DFT results

transition-state theory on optB88-vdW//r²SCAN+rVV10 predicts that tricarbonyl(trimethylenemethane)ruthenium adsorbed on a full inhibitor layer of butylphosphonic acid (bound by BuPO3H2 → PC4H10O3* + ½ H2; 5.4 per nm²) on bare W(110) slab (1.48 nm² slab cell, gas phase at 10 Pa) (remark: not checked against measurements; with estimated vibrations) has a log10 of the equilibrium fractional coverage by the intact molecule, ignoring reactions (250 °C) of -8.7.
transition-state theory on r²SCAN+rVV10 predicts that trichloro(cyclopentadienyl)hafnium adsorbed on bare Ru(0001) slab (1.01 nm² slab cell, gas phase at 10 Pa) (remark: the adsorbed molecule has a nearly broken bond) has a log10 of the equilibrium fractional coverage by the intact molecule, ignoring reactions (250 °C) of 0.0.
transition-state theory on rev-vdW-DF2//r²SCAN+rVV10 predicts that diethylzinc adsorbed on bare Mo(110) slab (1.12 nm² slab cell, gas phase at 10 Pa) (remark: this method missed its lab check on desorption) has a log10 of the equilibrium fractional coverage by the intact molecule, ignoring reactions (250 °C) of 0.0.
transition-state theory on ωB97M-V//r²SCAN+rVV10 predicts that bis(2,4-dimethylpentadienyl)ruthenium adsorbed on a-SiO<sub>2</sub> slab with 4.1 surface OH per nm² (1.45 nm² slab cell, gas phase at 10 Pa) (remark: not checked against measurements; one patch of a glass that a learned potential made; the slab has a lower form) has a log10 of the equilibrium fractional coverage by the intact molecule, ignoring reactions (250 °C) of -1.7.
transition-state theory on optB88-vdW//r²SCAN+rVV10 predicts that tetrakis(tert-butoxo)hafnium adsorbed on a full inhibitor layer of (dimethylamino)trimethylsilane (bound by SiMe3(NMe2) + H* → SiC3H9* + C2H7N; 2.5 per nm²), less one molecule per cell, on a-HfO<sub>2</sub> slab with 6.7 surface OH per nm² (1.19 nm² slab cell, gas phase at 10 Pa) (remark: not checked against measurements; crowded by its periodic images; one patch of a glass that a learned potential made; with estimated vibrations) has a log10 of the equilibrium fractional coverage by the intact molecule, ignoring reactions (250 °C) of -1.6.
transition-state theory on rev-vdW-DF2//r²SCAN+rVV10 gives HfCl4 adsorbed on a full inhibitor layer of 1,3-dimethylimidazol-2-ylidene (bound by IMe → C5H7N2* + ½ H2; 3.4 per nm²) on bare Cu(111) slab (1.48 nm² slab cell, gas phase at 10 Pa) (remark: not checked against measurements; the adsorbed precursor has a lower state, perhaps behind a barrier; with estimated vibrations) a log10 of the equilibrium fractional coverage by the intact molecule, ignoring reactions (250 °C) of -7.5.
transition-state theory on rev-vdW-DF2//r²SCAN+rVV10 predicts that tricarbonyl(trimethylenemethane)ruthenium adsorbed on a full inhibitor layer of hexafluoroacetylacetone (enol) (bound by Hhfac + NH2* → C5HO2F6* + NH3; 1.7 per nm²) on a-Si<sub>3</sub>N<sub>4</sub> slab terminated by NH<sub>2</sub> (4.3 nm⁻²) and NH (4.3 nm⁻²) (1.16 nm² slab cell, gas phase at 10 Pa) (remark: not checked against measurements; one patch of a glass that a learned potential made; the slab has a lower form; with estimated vibrations) has a log10 of the equilibrium fractional coverage by the intact molecule, ignoring reactions (250 °C) of -10.3.
transition-state theory on HSE06-D3(BJ)//r²SCAN+rVV10 predicts that bis(ethylcyclopentadienyl)ruthenium adsorbed on a full inhibitor layer of (dimethylamino)trimethylsilane (bound by SiMe3(NMe2) + H* → SiC3H9* + C2H7N; 3.4 per nm²), less one molecule per cell, on 2×1 reconstruction of Si(100) with one OH and one H coadsorbed on each dimer and OH at the same end of every dimer in a row (1.18 nm² slab cell, gas phase at 10 Pa) (remark: not checked against measurements; with estimated vibrations) has a log10 of the equilibrium fractional coverage by the intact molecule, ignoring reactions (250 °C) of -5.5.
transition-state theory on optB88-vdW//r²SCAN+rVV10 gives Mo(CO)6 adsorbed on a full inhibitor layer of methanethiol (bound by MeSH + OH* → CH3S* + H2O; 4.5 per nm²), less one molecule per cell, on a-Al<sub>2</sub>O<sub>3</sub> slab with 7.2 surface OH per nm² (1.11 nm² slab cell, gas phase at 10 Pa) (remark: not checked against measurements; one patch of a glass that a learned potential made; the slab has a lower form; with estimated vibrations) a log10 of the equilibrium fractional coverage by the intact molecule, ignoring reactions (250 °C) of -5.3.
transition-state theory on ωB97M-V//r²SCAN+rVV10 predicts that trichloro(cyclopentadienyl)hafnium adsorbed on a-TiO<sub>2</sub> slab with 4.1 surface OH per nm² (1.46 nm² slab cell, gas phase at 10 Pa) (remark: not checked against measurements; one patch of a glass that a learned potential made) has a log10 of the equilibrium fractional coverage by the intact molecule, ignoring reactions (250 °C) of 0.0.
transition-state theory on rev-vdW-DF2//r²SCAN+rVV10 predicts that MoCl5 adsorbed on a full inhibitor layer of butanethiol (bound by BuSH + OH* → C4H9S* + H2O; 3.0 per nm²), less one molecule per cell, on hydroxylated m-ZrO<sub>2</sub>(-111), bridging OH coverage 4.5 nm⁻² (1.33 nm² slab cell, gas phase at 10 Pa) (remark: not checked against measurements; with estimated vibrations) has a log10 of the equilibrium fractional coverage by the intact molecule, ignoring reactions (400 °C) of -0.1.
transition-state theory on optB88-vdW//r²SCAN+rVV10 predicts that HfCl4 adsorbed on a full inhibitor layer of aniline (bound by aniline → C6H6N* + ½ H2; 4.5 per nm²) on clean TiN(100) (1.78 nm² slab cell, gas phase at 10 Pa) (remark: not checked against measurements; with estimated vibrations) has a log10 of the equilibrium fractional coverage by the intact molecule, ignoring reactions (250 °C) of -9.3.